Relaxed structures from a DFT study of one Kr atom in amorphous Sc2O3

They can include metastable forms, forms that only their symmetry keeps from distorting, and reference structures, such as a clean host or a free molecule. Many lattices were held, and may come from another functional. Learned potentials proposed many of the starting structures, and made any amorphous part.

A cell of the film with one added Kr (1 Kr, 63 O and 42 Sc atoms), relaxed in r2SCAN+rVV10:
106
Lattice="10.6758 -0.2415 -0.0293 -0.237 10.7032 0.0977 -0.0267 0.1003 10.9111" pbc="T T T"
Sc 9.034 8.436 0.083
Sc 8.226 1.441 0.233
Sc 3.231 1.966 0.333
O 9.411 10.353 0.33
Sc 6.189 3.861 0.351
Sc 8.896 5.296 0.603
Sc 5.498 10.03 0.584
O 2.573 3.908 0.807
O 2.282 7.352 0.752
O 1.518 0.788 0.937
Sc 6.152 7.04 0.976
O 8.083 3.472 1.124
Sc 2.357 9.588 1.117
Sc 3.399 5.761 1.211
O -0.049 4.757 1.364
O 9.588 7.012 1.474
O 7.235 8.733 1.549
O 6.482 0.916 1.606
O 0.68 9.041 2.011
Sc 10.614 -0.135 2.1
O 4.202 9.374 2.119
O 9.04 1.173 2.191
O 3.722 1.939 2.243
O 7.372 5.905 2.165
O 5.567 3.857 2.257
Sc 0.827 7.062 2.404
Sc 9.625 3.069 2.454
O 4.795 6.643 2.499
Sc 2.425 3.392 2.814
O 2.183 5.452 2.813
Sc 5.457 2.051 3.138
Sc 8.497 7.486 3.08
Sc 7.426 10.426 3.058
O 0.68 2.57 3.277
O 9.089 9.414 3.419
Kr 2.28 0.091 3.573
Sc 6.006 5.313 3.615
Sc 4.331 8.299 3.772
O 2.273 7.684 3.998
O 10.202 6.808 4.085
O 6.99 1.082 4.301
O 9.128 3.652 4.311
O 3.615 3.942 4.376
O 6.309 9.099 4.409
Sc 2.8 5.74 4.739
O 7.63 6.366 4.79
O 4.514 1.25 4.987
O 6.161 3.753 5.076
Sc 0.352 2.986 5.238
O 4.808 6.542 5.204
O 0.855 4.958 5.347
Sc 9.394 5.366 5.369
Sc 0.842 7.858 5.508
Sc 7.855 2.431 5.557
O 3.889 9.372 5.635
Sc 5.864 -0.077 5.663
O 9.624 1.43 5.705
O 2.013 1.984 5.803
Sc 4.279 2.979 5.984
Sc 7.309 8.107 5.971
O 0.89 9.714 5.991
Sc 2.818 0.163 6.085
O 2.31 6.804 6.503
O 8.576 9.421 6.637
Sc 10.366 -0.073 6.727
Sc 6.428 5.099 6.712
O 8.281 4.071 6.882
O 10.318 6.452 6.948
Sc 4.062 7.73 6.891
O 6.86 1.154 7.044
O 2.968 4.123 7.288
O 5.959 8.959 7.332
Sc 1.208 5.314 7.409
O 7.478 6.678 7.428
O 0.301 3.456 7.557
O 3.962 1.154 7.664
O 5.429 3.659 7.665
Sc 2.003 2.409 7.816
O 1.44 0.443 7.998
O 4.987 6.249 8.018
Sc 7.572 10.311 8.314
O 3.059 8.515 8.449
O 9.474 0.746 8.46
Sc 9.154 3.053 8.59
Sc 9.122 6.587 8.615
Sc 5.819 1.937 8.747
Sc 4.068 4.745 8.976
Sc 6.279 7.541 8.987
Sc 2.923 10.354 9.042
O 8.052 8.602 9.242
O 2.016 5.58 9.371
O 9.749 4.829 9.514
O 7.378 2.918 9.654
Sc 1.656 7.664 9.747
O 6.8 0.379 9.843
O 1.839 2.455 9.764
O 10.37 7.481 9.832
Sc 0.424 0.833 9.982
O 4.712 3.004 10.145
O 1.452 9.677 10.2
O 7.51 6.398 10.352
O 10.028 2.361 10.459
O 5.322 8.377 10.496
Sc 0.786 4.141 10.564
O 3.994 0.232 10.652
O 4.953 5.578 10.814

A cell of the film with one added Kr (1 Kr, 63 O and 42 Sc atoms), relaxed in r2SCAN+rVV10:
106
Lattice="10.6758 -0.2415 -0.0293 -0.237 10.7032 0.0977 -0.0267 0.1003 10.9111" pbc="T T T"
Sc 3.256 2.191 0.057
Sc 9.036 8.636 0.124
Sc 8.166 1.562 0.244
Sc 6.188 4.105 0.2
O 9.705 -0.192 0.314
Sc 5.612 10.084 0.475
Sc 8.817 5.379 0.583
O 1.477 1.062 0.859
O 2.444 3.749 0.945
O 1.912 6.504 0.861
Sc 6.046 7.119 0.959
O 7.947 3.568 1.17
Sc 3.5 5.409 1.435
O 9.529 7.078 1.392
O 10.489 4.532 1.493
O 7.233 8.797 1.481
O 6.531 0.936 1.571
Sc 2.818 10.493 1.567
O 3.855 1.67 1.993
O 5.331 3.952 2.141
Kr 0.894 8.83 2.134
O 8.964 1.278 2.219
O 7.344 5.994 2.17
O 4.361 9.402 2.204
Sc 0.051 0.575 2.393
Sc 9.42 3.153 2.537
O 4.804 6.613 2.508
Sc 0.801 6.229 2.566
Sc 2.374 2.842 2.865
O 2.235 4.957 3.035
Sc 7.441 10.421 3.013
Sc 5.473 2.074 3.087
Sc 8.493 7.522 3.064
O 2.018 0.345 3.28
O 0.453 2.492 3.306
O 9.189 9.494 3.286
Sc 6.044 5.306 3.595
Sc 4.271 8.119 3.759
O 2.32 7.317 3.981
O 10.136 6.719 4.055
O 6.93 1.041 4.263
O 9.014 3.637 4.395
O 6.445 9.008 4.404
O 3.445 3.431 4.473
O 7.595 6.337 4.828
O 4.459 1.106 4.87
Sc 2.837 5.357 4.925
O 6.117 3.657 4.967
Sc 2.626 0.054 5.071
O 4.819 6.275 5.188
Sc 0.173 2.933 5.322
O 0.74 4.93 5.339
Sc 9.303 5.34 5.459
Sc 0.891 7.681 5.46
O 3.851 9.24 5.475
Sc 7.762 2.361 5.608
O 9.474 1.328 5.721
Sc 5.57 10.497 5.678
O 1.511 1.532 5.919
O 0.891 9.563 5.891
Sc 7.415 8.117 6.016
Sc 4.422 2.775 6.069
O 2.336 6.669 6.515
Sc 6.368 5.162 6.646
Sc 10.556 -0.062 6.744
O 8.728 9.363 6.766
O 8.211 4.05 6.876
O 10.33 6.467 6.935
Sc 3.974 7.739 6.9
O 6.697 1.103 7.021
O 2.923 4.04 7.094
O 5.971 8.934 7.262
Sc 1.141 5.262 7.438
O 0.223 3.43 7.5
O 7.547 6.66 7.464
O 5.459 3.686 7.623
O 3.906 1.338 7.744
Sc 2.018 2.261 7.742
O 4.991 6.279 7.948
Sc 7.63 10.377 8.263
O 1.328 0.369 8.406
O 2.991 8.461 8.445
O 9.413 0.911 8.46
Sc 9.121 3.202 8.603
Sc 9.272 6.878 8.594
Sc 5.741 1.924 8.804
Sc 3.982 4.811 8.838
Sc 6.284 7.513 8.96
Sc 2.912 10.3 9.091
O 2.029 5.564 9.268
O 8.021 8.603 9.311
O 9.782 5.068 9.531
O 1.782 2.744 9.644
O 7.322 3 9.668
O 6.912 0.428 9.826
O -0.156 8.09 9.837
Sc 0.294 1.138 10.04
O 4.699 3.25 10.04
Sc 1.801 7.669 10.028
O 7.26 6.222 10.385
O 5.33 8.447 10.423
O 4.244 0.55 10.498
O 9.966 2.605 10.489
Sc 0.835 4.361 10.627
O 4.754 5.71 10.786
O 2.214 9.468 10.76

A cell of the film with one added Kr (1 Kr, 63 O and 42 Sc atoms), relaxed in r2SCAN+rVV10:
106
Lattice="10.6758 -0.2415 -0.0293 -0.237 10.7032 0.0977 -0.0267 0.1003 10.9111" pbc="T T T"
O 9.695 -0.041 0.148
Sc 3.312 2.162 0.111
Sc 8.205 1.581 0.169
Sc 6.202 4.102 0.193
Sc 9.158 8.705 0.27
Sc 5.595 10.035 0.44
Sc 8.875 5.338 0.475
O 1.522 1.065 0.803
O 2.471 3.789 0.903
O 1.925 6.673 0.863
Sc 6.016 7.104 0.941
O 7.996 3.56 1.151
Sc 3.441 5.481 1.366
O 9.64 6.977 1.357
O 7.096 8.782 1.438
O 6.534 0.922 1.527
O 10.557 4.534 1.461
Sc 2.746 10.336 1.559
Sc 0.123 0.485 2.133
O 3.729 1.611 2.107
O 5.332 3.902 2.12
O 9.017 1.248 2.179
O 7.326 6.015 2.203
O 4.383 9.376 2.186
O 9.322 9.275 2.322
O 4.764 6.587 2.45
Sc 9.509 3.129 2.493
Sc 0.735 6.478 2.464
Sc 2.348 3.019 2.817
Sc 7.483 10.426 2.825
O 2.18 5.073 2.999
Sc 8.442 7.496 2.982
Sc 5.452 2.029 3.054
O 1.619 10.376 3.25
O 0.537 2.364 3.311
Sc 5.986 5.292 3.59
Sc 4.049 8.041 3.663
O 2.13 7.445 3.865
O 10.043 6.797 4.074
O 6.983 1.01 4.188
O 9.061 3.566 4.354
O 6.928 9.008 4.377
O 3.412 3.451 4.455
Kr 9.702 10.01 4.657
O 4.48 1.066 4.852
O 6.091 3.631 4.947
Sc 2.776 5.339 4.895
O 7.501 6.209 4.932
O 4.689 6.323 5.064
Sc 2.414 10.665 5.064
Sc 0.197 2.878 5.34
O 0.723 4.874 5.342
Sc 9.329 5.299 5.402
O 3.977 9.202 5.364
Sc 0.87 7.736 5.482
Sc 7.772 2.345 5.591
Sc 5.682 10.451 5.59
O 1.546 1.456 5.914
O 9.473 1.453 6.018
Sc 4.437 2.761 6.02
Sc 7.52 8.023 6.072
O 1.202 9.502 6.205
O 2.319 6.692 6.451
Sc 6.425 5.138 6.636
O 8.225 4.058 6.822
O 10.335 6.456 6.868
Sc 3.983 7.733 6.852
Sc -0.007 0.165 7.02
O 6.742 1.019 6.972
O 2.944 4.058 7.06
O 8.961 9.044 7.115
O 6.071 8.896 7.195
Sc 1.139 5.284 7.426
O 0.284 3.435 7.564
O 5.482 3.652 7.585
O 7.572 6.604 7.555
Sc 2.104 2.285 7.727
O 3.955 1.331 7.753
O 4.986 6.25 7.876
Sc 7.649 10.285 8.337
O 1.421 0.416 8.46
O 9.475 0.761 8.496
Sc 9.335 7.21 8.476
O 3.064 8.464 8.453
Sc 9.138 3.365 8.57
Sc 5.787 1.926 8.742
Sc 3.996 4.786 8.838
Sc 6.28 7.407 8.996
Sc 2.96 10.298 9.108
O 2.04 5.598 9.249
O 9.802 5.177 9.473
O 7.954 8.55 9.501
O 1.896 2.783 9.632
O 7.375 3.014 9.616
O 6.902 0.435 9.798
O -0.119 8.233 9.822
Sc 0.335 1.239 9.983
O 4.75 3.199 10.032
Sc 1.803 7.7 9.995
O 10 2.695 10.416
O 7.145 6.075 10.445
O 5.264 8.409 10.383
O 4.221 0.507 10.532
Sc 0.867 4.379 10.568
O 4.681 5.678 10.721
O 2.133 9.46 10.801

A cell of the film (63 O and 42 Sc atoms), relaxed in r2SCAN+rVV10:
105
Lattice="10.6758 -0.2415 -0.0293 -0.237 10.7032 0.0977 -0.0267 0.1003 10.9111" pbc="T T T"
Sc 6.311 4.113 0.098
Sc 8.231 1.567 0.217
Sc 3.407 2.198 0.219
Sc 8.943 5.394 0.517
Sc 5.589 10.099 0.555
O 9.648 10.439 0.704
O 2.525 3.879 0.83
O 2.175 6.901 0.844
Sc 6.207 7.148 0.902
O 1.496 1.239 1.1
O 8.103 3.565 1.061
O 9.81 7.256 1.13
Sc 3.577 5.535 1.317
O -0.055 4.792 1.405
O 7.233 8.832 1.549
O 6.497 0.984 1.605
Sc 2.607 10.342 1.575
O 5.435 3.976 2.045
O 7.54 6.023 2.059
O 8.953 1.317 2.249
O 3.721 1.666 2.195
O 4.303 9.447 2.165
Sc 0.894 6.537 2.331
O 4.93 6.674 2.432
Sc 0.018 0.457 2.483
Sc 9.529 3.155 2.54
Sc 2.264 3.048 2.786
Sc 8.652 7.63 2.847
O 2.196 5.114 2.906
Sc 5.43 2.141 3.119
Sc 7.405 10.478 3.051
O 1.534 10.272 3.307
O 0.475 2.381 3.447
O 9.15 9.501 3.439
Sc 6.121 5.353 3.497
Sc 4.296 8.197 3.702
O 2.282 7.429 3.824
O 10.198 6.694 3.862
O 6.928 1.094 4.329
O 3.504 3.595 4.327
O 9.006 3.52 4.405
O 6.294 9.107 4.4
O 7.623 6.411 4.692
Sc 2.802 5.449 4.79
O 4.39 1.136 4.857
O 6.088 3.736 4.903
Sc 2.531 0.035 4.985
O 4.801 6.361 5.118
Sc 9.312 5.349 5.299
Sc 0.869 7.768 5.261
O 0.723 4.811 5.356
Sc 0.111 2.852 5.503
O 3.771 9.275 5.451
Sc 7.659 2.443 5.694
Sc 5.485 10.542 5.712
O 1.79 1.744 5.805
Sc 7.317 8.11 5.899
Sc 4.236 2.813 6.001
O 0.976 9.528 6.073
O 2.266 6.757 6.38
Sc 6.245 5.189 6.547
O 9.296 1.818 6.631
O 8.191 4.281 6.835
O 10.234 6.499 6.771
O 8.671 9.24 6.756
Sc 3.912 7.784 6.857
O 6.696 1.025 7.055
O 2.921 4.078 7.117
O 5.874 8.927 7.263
Sc 1.151 5.35 7.382
O 7.345 6.695 7.371
O 5.456 3.632 7.523
O 0.388 3.523 7.72
Sc -0.197 9.757 7.697
O 3.939 1.29 7.802
Sc 2.014 2.219 7.758
O 4.843 6.236 7.866
Sc 7.57 10.214 8.262
O 1.426 0.357 8.383
Sc 9.131 3.182 8.373
Sc 9.041 6.662 8.454
O 3.012 8.487 8.531
Sc 5.806 1.929 8.722
Sc 3.959 4.749 8.845
Sc 6.112 7.421 8.952
Sc 2.977 10.371 9.116
O 9.383 10.507 9.098
O -0.132 8.203 9.172
O 2.004 5.593 9.278
O 7.885 8.383 9.313
O 9.813 5.059 9.487
O 7.408 2.965 9.561
O 1.949 2.566 9.726
O 6.926 0.414 9.844
Sc 1.748 7.728 9.948
O 4.789 3.196 10.04
Sc 0.509 0.96 10.218
O 9.995 2.4 10.236
O 7.303 6.071 10.283
Sc 0.834 4.176 10.442
O 5.332 8.469 10.453
O 4.127 0.44 10.647
O 4.827 5.731 10.663
Sc 9.262 8.887 10.66
O 1.71 9.661 10.726

A cell of the film with one added Kr (1 Kr, 63 O and 42 Sc atoms), relaxed in r2SCAN+rVV10:
106
Lattice="10.9711 0.2395 -0.0408 0.2362 10.6933 0.0107 -0.0471 0.0091 10.8059" pbc="T T T"
Sc 5.221 0.492 -0.012
O 3.942 6.997 0.302
Sc 2.335 2.55 0.408
O 3.778 4.225 0.543
O 7.453 7.584 0.554
Sc 0.218 5.359 0.778
Sc 5.475 8.157 0.948
Sc 0.555 10.663 1.041
Sc 8.317 2.545 1.071
O 3.953 1.618 1.24
Sc 8.244 5.738 1.16
O 6.664 1.38 1.329
Sc 9.104 8.68 1.386
O 2.234 9.386 1.43
O 1.209 3.8 1.494
O 7.033 4.125 1.578
O 1.625 6.69 1.566
Sc 5.295 3.086 1.707
O 9.905 6.826 1.787
O 5.168 9.955 1.769
O 9.718 1.417 1.928
O 9.628 4.26 2.037
Sc 3.589 5.848 2.014
O 1.444 1.243 2.227
O 10.701 9.55 2.364
Sc 3.34 10.744 2.507
O 5.248 7.183 2.723
Sc 11.005 2.9 2.831
O 7.915 9.502 2.751
Sc 1.411 8.167 3.049
O 4.551 4.353 3.128
Sc 6.124 0.377 3.193
O 7.828 6.272 3.196
O 6.154 2.445 3.612
Sc 9.704 5.678 3.714
Sc 9.605 10.858 3.688
O 2.823 6.616 3.805
Sc 7.035 8.014 3.839
Sc 6.542 4.806 3.911
O 4.129 0.892 4.034
O 2.859 9.338 4.022
O 0.24 6.965 4.297
O 0.3 4.155 4.372
Sc 4.28 7.778 4.537
O 10.205 1.893 4.605
O 8.382 4.12 4.645
O 7.618 0.489 4.692
Sc 4.314 2.858 4.691
O 5.711 9.341 4.669
Sc 1.655 5.492 4.974
O 10.623 9.969 5.162
O 5.978 6.435 5.288
Sc 7.429 2.402 5.418
O 8.209 8.368 5.447
O 3.271 4.436 5.625
O 5.833 3.712 5.668
Sc 10.22 8.122 5.724
Sc 3.644 10.466 5.721
Sc 10.001 3.888 6.027
O 9.607 6.066 5.985
Sc 0.066 0.621 6.276
Sc 6.936 9.971 6.344
O 3.473 1.887 6.373
O 3.575 8.24 6.359
Sc 7.724 6.742 6.693
O 6.545 1.306 6.883
O 0.626 2.504 6.941
Sc 5.083 5.132 6.871
O 2.014 10.547 6.94
O 1.397 5.596 6.993
O 8.666 2.733 7.115
Sc 2.401 3.448 7.2
O 5.008 10.301 7.221
O 0.294 8.028 7.515
O 7.035 5.123 7.589
Sc 2.261 7.413 7.571
O 6.536 8.081 7.625
Sc 4.815 1.649 7.971
O 8.265 10.036 7.972
O 10.17 4.461 8.054
O 10.362 0.716 8.172
O 4.197 3.768 8.218
O 3.972 6.416 8.198
Sc 4.734 8.58 8.216
Sc 10.71 6.322 8.312
Sc 7.943 1.295 8.412
O 8.987 7.417 8.392
Sc 8.391 4.324 8.819
Sc 10.166 9.503 8.761
Sc 10.896 2.663 8.888
O 2.867 8.743 9.037
Sc 2.078 10.607 8.965
O 1.758 3.56 9.307
O 3.55 0.88 9.449
Sc 7.57 8.547 9.39
O 6.237 1.599 9.462
Sc 3.177 5.077 9.601
O 1.266 6.294 9.742
O 8.885 2.623 9.884
O 5.7 9.248 9.972
Kr 6.061 5.393 10.072
O 0.671 9.391 10.15
O 0.892 1.296 10.329
O 9.392 5.422 10.302
O 8.991 9.611 10.442
Sc 2.067 7.958 10.788

A cell of the film with one added Kr (1 Kr, 63 O and 42 Sc atoms), relaxed in r2SCAN+rVV10:
106
Lattice="10.9711 0.2395 -0.0408 0.2362 10.6933 0.0107 -0.0471 0.0091 10.8059" pbc="T T T"
Sc 5.183 0.535 0
Sc 2.278 2.507 0.306
O 7.071 4.115 0.344
O 4.075 7.051 0.266
O 7.428 7.452 0.487
O 3.715 4.301 0.585
Sc 0.297 5.476 0.651
Sc 8.309 2.436 0.902
Sc 5.565 8.233 0.955
Sc 0.547 10.602 1
O 3.974 1.743 1.235
O 0.777 3.672 1.165
Sc 8.177 5.62 1.227
O 6.629 1.454 1.352
Sc 9.119 8.537 1.397
O 2.272 9.37 1.448
Sc 5.399 3.253 1.463
O 1.714 6.694 1.544
O 9.687 1.274 1.795
O 5.154 10.054 1.757
O 9.924 6.655 1.887
Sc 3.782 6.011 2
O 1.404 1.202 2.141
O 9.141 3.97 2.141
O 10.711 9.441 2.351
Sc 3.091 0.072 2.508
Sc 10.79 2.822 2.724
O 5.191 4.759 2.734
O 7.883 9.418 2.672
O 5.22 7.437 2.776
Sc 1.452 8.14 3.052
Sc 6.08 0.47 3.17
Kr 2.616 3.467 3.189
O 7.756 6.247 3.215
O 6.162 2.569 3.633
Sc 9.594 10.78 3.613
Sc 9.667 5.709 3.799
O 2.875 6.58 3.827
Sc 7.009 8.041 3.871
O 2.857 9.345 4.039
O 4.15 0.899 4.081
Sc 6.564 4.856 4.189
O 10.206 1.821 4.412
O 0.187 4.199 4.354
O 0.281 6.967 4.353
O 7.595 0.454 4.595
Sc 4.267 7.802 4.617
O 5.702 9.341 4.746
O 8.406 4.191 4.832
Sc 4.458 2.763 4.951
Sc 1.66 5.472 4.984
O 10.546 9.997 5.186
Sc 7.543 2.334 5.362
O 5.974 6.436 5.417
O 8.203 8.332 5.481
O 3.393 4.466 5.722
Sc 10.229 8.155 5.754
Sc 3.589 10.46 5.766
O 5.955 3.704 5.866
Sc 10.008 3.942 6.106
O 9.64 6.115 6.096
Sc 10.872 0.953 6.221
O 3.519 8.255 6.417
Sc 6.916 9.95 6.362
O 3.498 1.887 6.464
O 6.556 1.317 6.837
O 8.996 2.276 6.808
Sc 7.736 6.74 6.814
O 0.648 2.572 6.934
O 1.931 10.626 6.862
O 1.371 5.52 6.995
Sc 5.114 5.131 7.055
Sc 2.41 3.481 7.271
O 4.989 10.314 7.262
O 0.304 7.995 7.524
Sc 2.234 7.363 7.639
O 6.543 8.137 7.634
Sc 4.844 1.635 8.032
O 6.95 5.263 7.967
O 8.299 10.031 7.984
O 9.881 4.41 8.119
O 10.471 0.643 8.234
Sc 7.999 1.276 8.326
O 4.226 3.763 8.339
Sc 10.636 6.243 8.267
O 4 6.436 8.261
Sc 4.728 8.589 8.253
O 9.003 7.445 8.416
Sc 10.177 9.45 8.785
Sc 10.843 2.686 8.877
Sc 1.994 10.629 8.89
O 2.86 8.787 9.015
O 1.74 3.603 9.29
Sc 8.16 4.431 9.295
Sc 7.567 8.537 9.416
O 3.502 0.935 9.476
O 6.29 1.521 9.453
Sc 3.246 5.107 9.647
O 1.305 6.343 9.682
O 8.928 2.544 9.77
O 5.721 9.3 9.988
O 0.694 9.336 10.16
O 0.874 1.267 10.284
O 9.438 5.541 10.373
O 9.02 9.512 10.489
Sc 2.149 7.996 10.779

A cell of the film with one added Kr (1 Kr, 63 O and 42 Sc atoms), relaxed in r2SCAN+rVV10:
106
Lattice="10.9711 0.2395 -0.0408 0.2362 10.6933 0.0107 -0.0471 0.0091 10.8059" pbc="T T T"
O 4.036 6.954 0.266
Sc 2.26 2.546 0.428
O 7.013 4.129 0.435
O 7.433 7.446 0.47
O 3.742 4.275 0.636
Sc 0.323 5.495 0.704
Sc 8.251 2.432 0.909
Sc 5.529 8.136 0.929
Sc 0.542 10.628 0.958
Sc 8.206 5.628 1.206
O 6.595 1.396 1.324
O 3.976 1.711 1.254
O 0.953 3.791 1.42
Sc 9.122 8.561 1.383
O 2.276 9.378 1.448
Sc 5.339 3.185 1.572
O 1.7 6.736 1.566
O 5.15 9.97 1.732
O 9.679 1.299 1.779
O 9.917 6.691 1.9
O 1.436 1.227 1.972
O 9.167 3.983 2.102
Sc 3.671 5.91 2.063
O 10.706 9.479 2.336
Sc 3.369 10.762 2.476
Sc 10.738 2.891 2.696
O 7.879 9.404 2.67
O 5.209 7.254 2.758
Sc 6.128 0.406 3.133
O 4.682 4.415 3.118
Sc 1.441 8.183 3.062
O 7.704 6.19 3.155
O 6.342 2.626 3.533
Sc 9.574 10.803 3.605
Sc 9.64 5.777 3.835
O 2.814 6.61 3.846
Sc 7.001 7.998 3.849
O 4.321 0.889 4.032
O 2.882 9.389 4.031
Sc 6.511 4.841 4.153
O 0.147 4.255 4.336
O 9.978 1.894 4.425
Kr 1.811 2.071 4.437
O 0.252 7.016 4.356
O 7.574 0.409 4.607
Sc 4.251 7.795 4.607
Sc 4.456 2.863 4.749
O 5.71 9.275 4.71
O 8.358 4.29 4.89
Sc 1.636 5.474 4.994
O 10.574 10.047 5.172
Sc 7.588 2.328 5.327
O 5.966 6.407 5.411
O 8.22 8.28 5.429
O 3.315 4.446 5.672
O 5.916 3.668 5.814
Sc 10.238 8.197 5.764
Sc 3.625 10.495 5.768
Sc 9.984 3.985 6.124
O 9.681 6.145 6.12
Sc 10.815 0.989 6.264
Sc 6.944 9.946 6.33
O 3.619 1.916 6.442
O 3.51 8.266 6.403
O 6.632 1.305 6.836
O 9.003 2.317 6.835
Sc 7.751 6.706 6.801
O 1.942 10.689 6.869
O 0.632 2.606 6.99
Sc 5.12 5.108 7.033
O 1.376 5.531 7.016
O 5.034 10.303 7.222
Sc 2.453 3.467 7.291
O 0.313 8.01 7.533
Sc 2.244 7.36 7.646
O 6.563 8.114 7.607
O 6.945 5.228 7.949
O 8.332 9.993 7.935
Sc 4.913 1.638 7.985
O 9.854 4.439 8.128
O 10.418 0.66 8.243
O 4.011 6.429 8.241
Sc 4.743 8.573 8.213
Sc 8.048 1.248 8.328
O 4.239 3.771 8.347
Sc 10.657 6.249 8.286
O 9.001 7.413 8.439
Sc 10.193 9.448 8.79
Sc 10.847 2.725 8.894
Sc 2.042 10.652 8.89
O 2.886 8.787 9.014
O 1.739 3.658 9.349
Sc 8.162 4.436 9.299
O 3.563 0.902 9.431
O 6.339 1.458 9.447
Sc 7.571 8.533 9.393
Sc 3.284 5.116 9.684
O 1.306 6.369 9.711
O 8.916 2.571 9.795
O 5.707 9.238 9.974
O 0.718 9.361 10.143
O 0.896 1.311 10.245
O 9.48 5.503 10.397
O 9.015 9.533 10.471
Sc 5.145 0.498 10.767
Sc 2.161 8.004 10.778

A cell of the film with one added Kr (1 Kr, 63 O and 42 Sc atoms), relaxed in r2SCAN+rVV10:
106
Lattice="10.9711 0.2395 -0.0408 0.2362 10.6933 0.0107 -0.0471 0.0091 10.8059" pbc="T T T"
Kr 3.769 7.097 0.073
Sc 2.359 2.817 0.225
O 7.664 7.531 0.279
O 3.959 4.234 0.402
Sc 11.063 5.671 0.77
Sc 8.104 2.377 0.949
O 5.854 5.911 1.002
Sc 0.244 0.193 1.074
O 3.856 1.664 1.136
Sc 7.96 5.607 1.193
Sc 5.967 8.086 1.21
Sc 9.033 8.708 1.293
O 6.477 1.263 1.45
Sc 5.363 3.119 1.419
O 2.079 9.522 1.432
O 1.255 3.897 1.474
O 1.382 6.9 1.559
O 4.951 9.856 1.74
O 9.765 6.93 1.813
O 9.663 1.576 1.897
O 9.715 4.472 2.124
Sc 4.008 5.699 2.245
O 7.187 3.687 2.266
O 10.533 9.665 2.369
Sc 3.003 0.175 2.453
O 1.333 1.285 2.456
O 7.414 9.064 2.491
Sc 11.006 3.069 2.828
O 5.167 7.254 2.979
Sc 1.281 8.263 3.006
O 4.681 4.091 3.139
Sc 6.229 10.737 3.11
O 7.781 6.229 3.216
Sc 9.457 0.389 3.667
Sc 9.729 5.811 3.661
O 2.815 6.565 3.726
O 4.275 1.02 3.946
Sc 6.689 4.696 3.968
Sc 6.906 7.799 4.073
O 2.785 9.458 4.056
O 7.545 0.62 4.349
O 0.331 4.28 4.412
O 0.239 7.059 4.351
O 10.211 2.021 4.577
Sc 4.027 7.945 4.561
O 5.644 9.325 4.724
Sc 4.15 2.89 4.783
O 8.412 4.131 4.849
Sc 1.652 5.597 5.041
O 10.499 10.092 5.209
O 6.122 6.288 5.432
Sc 7.635 2.296 5.513
O 5.892 3.48 5.493
O 8.157 8.342 5.516
O 3.33 4.545 5.73
Sc 3.562 10.644 5.729
Sc 10.189 8.215 5.761
Sc 10.08 3.946 6.064
O 9.603 6.145 6.112
Sc 10.947 0.98 6.279
O 3.453 1.926 6.405
Sc 6.868 9.905 6.363
O 3.387 7.971 6.451
Sc 5.076 5.113 6.802
O 6.603 1.241 6.883
Sc 7.716 6.704 6.871
O 1.972 10.62 6.881
O 8.971 2.31 6.966
O 0.704 2.583 6.956
O 1.311 5.476 7.071
O 4.916 10.264 7.16
Sc 2.396 3.597 7.46
O 0.294 7.986 7.503
O 6.456 8.17 7.579
Sc 2.195 7.149 7.839
O 8.368 9.974 7.792
Sc 4.856 1.556 7.983
O 9.884 4.387 8.075
O 6.78 5.235 8.063
O 10.52 0.635 8.231
O 4.463 3.625 8.246
Sc 4.617 8.564 8.188
O 4.186 6.309 8.32
Sc 10.518 6.251 8.26
Sc 8.017 1.142 8.449
O 8.912 7.456 8.439
Sc 10.109 9.434 8.717
Sc 10.843 2.68 8.884
Sc 1.944 10.651 8.924
O 2.667 8.739 9.08
Sc 8.203 4.256 9.194
O 1.582 3.587 9.276
O 3.508 0.804 9.356
Sc 7.479 8.626 9.362
O 6.25 1.167 9.461
Sc 5.161 4.891 9.738
O 8.95 2.432 9.845
O 0.802 6.525 9.776
O 5.587 9.051 10.052
O 0.38 9.588 10.244
O 0.941 1.368 10.381
O 9.262 5.335 10.424
O 8.791 9.804 10.362
O 6.71 3.796 10.555
Sc 4.979 0.341 10.781
Sc 1.483 8.143 10.781
